Calculated properties

| formula | symmetry | case | functional | remark | result |
|---|---|---|---|---|---|
| Al2CY6 | Fm-3m | (111) slab, 11.1 Å film | PBEsol | - | density of states within about 0.2 eV of the Fermi level 0.740 states/eV per atom |
| Be2Hf | P6/mmm | (11-20) slab, 7.5 Å film | r2SCAN+rVV10 | - | density of states within about 0.2 eV of the Fermi level 0.899 states/eV per atom |
| MoRh4Zr5 | P4/mmm | (110) slab, 7.0 Å film | HSE06 | - | density of states within about 0.2 eV of the Fermi level 0.528 states/eV per atom |
| Ta8Ag | I4/mmm | (110) surface, 13.6 Å film | r2SCAN | - | density of states within about 0.2 eV of the Fermi level 1.047 states/eV per atom |
| Cu2RuTa | I4/mmm | (100) slab, 3.6 Å film | r2SCAN+SOC | - | density of states within about 0.2 eV of the Fermi level 0.642 states/eV per atom |
| CoHf5Ru4 | P4/mmm | (110) slab, 6.8 Å film | r2SCAN | - | density of states within about 0.2 eV of the Fermi level 0.657 states/eV per atom |
| SnTa | P213 | (001) slab, 5.4 Å film | HSE06 | - | density of states within about 0.2 eV of the Fermi level 0.513 states/eV per atom |
| Ag4AuZn4 | I4/mmm | (110) slab, 12.4 Å film | r2SCAN | - | density of states within about 0.2 eV of the Fermi level 0.256 states/eV per atom |
| Ag2AlBaSe4 | I222 | - | r2SCAN | - | density of states within about 0.2 eV of the Fermi level 0.354 states/eV per atom |
| Ca2Mg4Zn | R-3m | - | PBEsol | - | density of states within about 0.2 eV of the Fermi level 0.534 states/eV per atom; elastic constant C11 67.89 GPa; elastic constant C12 19.89 GPa; elastic constant C13 11.25 GPa; elastic constant C33 70.54 GPa; elastic constant C44 1.60 GPa |
| SrZn2AlSi | I4mm | (100) surface, 6.4 Å film | r2SCAN | doubtful | density of states within about 0.2 eV of the Fermi level 0.425 states/eV per atom |
| Fe3Si | P63/mmc | (0001) slab, 8.1 Å film | PBEsol | - | density of states within about 0.2 eV of the Fermi level 1.150 states/eV per atom; spin polarisation near the Fermi level -6.58 %; largest spin moment on one atom 2.011 μB; magnetocrystalline anisotropy (positive for an easy axis) 0.154 meV/atom; magnetocrystalline anisotropy per area of the film (positive for an easy axis) 1.895 mJ/m²; orbital moment of the most magnetic element 0.048 μB |
| Fe2Ni3Pt2 | C2/m | (100) slab, 12.2 Å film | PBEsol | - | density of states within about 0.2 eV of the Fermi level 0.993 states/eV per atom; spin polarisation near the Fermi level -61.03 %; largest spin moment on one atom 3.026 μB |
| Ge2Ni2Sc | I4/mmm | (100) slab, 7.7 Å film | HSE06 | - | density of states within about 0.2 eV of the Fermi level 0.427 states/eV per atom |
| LuPtSn | P-62m | - | HSE06 | - | density of states within about 0.2 eV of the Fermi level 0.256 states/eV per atom |
| AgSeY2 | Cmcm | (110) slab, 3.9 Å film | PBEsol | - | density of states within about 0.2 eV of the Fermi level 1.085 states/eV per atom |
| AuGa2La3 | P4/mmm | (110) slab, 10.6 Å film | rMS-RPBEl | - | density of states within about 0.2 eV of the Fermi level 0.876 states/eV per atom |
| BrCs2Hg | Cmcm | - | PBEsol | - | density of states within about 0.2 eV of the Fermi level 0.477 states/eV per atom; shear modulus (Hill average) 3.66 GPa; Young's modulus (Hill average) 9.52 GPa; Poisson's ratio (Hill average) 0.300; longitudinal speed of sound in a polycrystal 1.656 km/s; transverse speed of sound in a polycrystal 0.885 km/s |
| BaPdSbO6 | P312 | (11-20) surface, 5.3 Å film | PBEsol | - | density of states within about 0.2 eV of the Fermi level 0.624 states/eV per atom |
| Ge4Pt2Rh | C2/m | - | r2SCAN | - | density of states within about 0.2 eV of the Fermi level 0.235 states/eV per atom |
| Sc5Co4Cu | P4/mmm | (110) surface, 4.3 Å film | r2SCAN | - | density of states within about 0.2 eV of the Fermi level 1.036 states/eV per atom |
| Hf4Ru3Ir | I4/mmm | (100) surface, 11.4 Å film | optB88-vdW | - | density of states within about 0.2 eV of the Fermi level 0.517 states/eV per atom |
| LaFeSi3 | I4mm | (100) surface, 6.2 Å film | PBEsol | - | density of states within about 0.2 eV of the Fermi level 0.748 states/eV per atom |
| BaCaNi4Ge2 | P-6m2 | - | r2SCAN | - | density of states within about 0.2 eV of the Fermi level 0.644 states/eV per atom |